Simulation summary

NbVMo2Pt8 (space group Fmmm) | PBEsol | density of states within about 0.4 eV of the Fermi level 0.621 states/eV per atom | energy of mixing from NbMoPt4 and VMoPt4 in the Pmmm structure -0.915 meV/atom
Y3Pd2 (space group P4/mbm), neutral native Y interstitial, 30-atom supercell | HSE06 (remark: doubtful: a label or description may not fit the structure that was computed) | density of states within about 0.4 eV of the Fermi level 0.726 states/eV per atom
AgInGeS4 (space group I-4), Cl atom occupying a S lattice site, 1 in every 20 substituted | PBEsol | net spin moment of the cell 1 μB | largest spin moment on one atom 0.205 μB
GeSi2 (space group P2/m), neutral Si vacancy defect (next to 2 Ge and 2 Si), 48-atom supercell, Ge-rich conditions | r2SCAN+rVV10 | formation energy 3.44 eV
AlB2-type titanium diboride (space group P6/mmm), Al atom occupying a Ti lattice site, 1 in every 8 substituted | r2SCAN+SOC | density of states within about 0.4 eV of the Fermi level 0.128 states/eV per atom
Li3PS4 (space group Pmn21), Cl substituting for S (site 1 of 3), 1 in 16 | HSE06 | lattice constant a 7.686 Å | lattice constant b 6.755 Å | lattice constant c 6.175 Å | change in volume per atom 1.880 %
Ba2CuGeSi2 (space group Fmmm), neutral Cu vacancy defect, vs. pure elements, 24 atoms/cell | PBEsol | formation energy 1.05 eV
Ga3Al2As4Sb (010) (space group Cm), slab thickness = 6.1 Å | HSE06 | mean distance to the nearest neighbour 2.467 Å | distance between the film's outermost nuclei 4.866 Å | shortest distance between two atoms 2.419 Å